Computed values

SrFePO$_4$F$_2$ (#14), at T = 300 K
functional: r2SCAN+U
frequency below which heat is carried in 100 nm grains (50%): 98 cm-1
frequency below which heat is carried in 100 nm grains (90%): 400 cm-1

As$_2$Se$_2$S (#12), at T = 300 K
functional: r2SCAN+rVV10
lattice thermal conductivity within one 100 nm grain (a): 0.46 W/(m K)
lattice thermal conductivity within one 100 nm grain (b): 2.5 W/(m K)
lattice thermal conductivity within one 100 nm grain (c): 0.65 W/(m K)

La$_3$ONSe$_2$ (#12), conduction-band electrons
functional: r2SCAN + spin-orbit coupling
Seebeck coefficient at 300 K (doping 1e+18 per cm³): -510 μV/K
Seebeck coefficient at 300 K (doping 1e+19 per cm³): -314 μV/K
Seebeck coefficient at 300 K (doping 1e+20 per cm³): -145 μV/K
Seebeck coefficient at 300 K (doping 1e+21 per cm³): -65 μV/K

MgCdTe2 (Pmc21)
functional: r2SCAN+rVV10
rms displacement along one axis at 298 K (Mg): 0.146 Å
rms displacement along one axis at 298 K (Cd): 0.155 Å
rms displacement along one axis at 298 K (Te): 0.134 Å

rock-salt SrO (Fm-3m), at 600 K
functional: r2SCAN
cubic forces at classical thermal displacements percent of harmonic: 22
four phonon percent of heat carrying phonons scattering: 20
tunnelling percent of conductivity: 3

InSbSe3 (Cmc21), electrons
functional: HSE06 + spin-orbit coupling
highest power factor over relaxation time (300 K): 5.3 ×10¹⁰ W/(m K² s)
highest power factor over relaxation time (600 K): 21 ×10¹⁰ W/(m K² s)
highest power factor over relaxation time (900 K): 41 ×10¹⁰ W/(m K² s)

AlScSe3 (Ama2)
functional: r2SCAN+rVV10
energy above hull: 25 meV/atom
cohesive energy: 4.68 eV/atom
density: 3.89 g/cm³

Cs$_3$Sr$_2$PaS$_6$ (cesium strontium protactinium sulfide) (#12)
functional: r2SCAN+rVV10
computed band gap: 2.4 eV

CoNiP$_2$O$_7$ (#5)
functional: r2SCAN+U
mean phonon frequency (Ni): 203 cm-1
mean phonon frequency (Co): 179 cm-1
mean phonon frequency (P): 647 cm-1
mean phonon frequency (O): 524 cm-1

ordered Ge$_{0.5}$Si$_{0.5}$O$_2$ (#152), conduction-band electrons
functional: HSE06 + spin-orbit coupling
Seebeck coefficient at 300 K (doping 1e+18 per cm³): -399 μV/K
Seebeck coefficient at 300 K (doping 1e+19 per cm³): -208 μV/K
Seebeck coefficient at 300 K (doping 1e+20 per cm³): -66 μV/K

Cu
functional: r2SCAN
highest phonon frequency: 259 cm-1
mean phonon frequency: 172 cm-1
Debye temperature of the mean phonon frequency: 330 K
widest phonon gap: 0 cm-1
zero point energy: 32.0 meV/atom
isochoric specific heat at 298 K: 0.369 J/(g K)
measured: Debye temperature 340 K (approximate value)

phenakite-type MoLi$_2$O$_4$, positive charge carriers (holes)
functional: r2SCAN + spin-orbit coupling
remark: The holes are so heavy that they may hop rather than move in bands, which the calculation assumes
Seebeck coefficient at 900 K (doping 1e+18 per cm³): 834 μV/K
Seebeck coefficient at 900 K (doping 1e+19 per cm³): 635 μV/K
Seebeck coefficient at 900 K (doping 1e+20 per cm³): 437 μV/K
Seebeck coefficient at 900 K (doping 1e+21 per cm³): 238 μV/K

AgPN$_2$ (#122), conduction-band electrons
functional: HSE06 + spin-orbit coupling
Seebeck coefficient at 300 K (doping 1e+18 per cm³): -402 μV/K
Seebeck coefficient at 300 K (doping 1e+19 per cm³): -211 μV/K
Seebeck coefficient at 300 K (doping 1e+20 per cm³): -68 μV/K

Cu2B2SeS3 (C2)
functional: r2SCAN
remark: without LO-TO splitting
highest zone-center phonon frequency: 643 cm⁻¹

La$_2$NI$_3$ (#12)
functional: r2SCAN+rVV10
rms displacement along one axis at 298 K (La): 0.106 Å
rms displacement along one axis at 298 K (N): 0.115 Å
rms displacement along one axis at 298 K (I): 0.123 Å

W3MoTe2Se6 (P-6m2), at 600 K
functional: r2SCAN+rVV10
median speed (heat carriers along the best direction): 2.1 km/s
median lifetime (heat carriers along the best direction): 23 ps